formula & symmetry & system & theory & result \\
\hline
alpha-Ga2O3 & R-3c, no. 167 & Si_Ga center, charge +1 & DFT-HSE06 & interatomic separation r(Si-O) for the 3 O atoms closest to Si 1.77 angstrom; longitudinal force constant ΦL(Si–O) for the 3 O atoms nearest to Si 6.3 eV/Å²; interatomic distance r between Si and its 4th–6th closest O atoms 1.89 angstrom; radial spring constant between silicon and the 4th to 6th closest oxygen atoms 0.2 eV/Å² \\
wurtzite BeO & - & Si_Be center, charge +2 & DFT-r2SCAN & interatomic separation r(Si-O) for the 3 O atoms closest to Si 1.63 angstrom; longitudinal force constant ΦL(Si–O) for the 3 O atoms nearest to Si 24.3 eV/Å²; 4th shortest Si–O interatomic distance 1.64 angstrom; k_stretch(Si–O) for the 4th nearest O 22.5 eV/Å² \\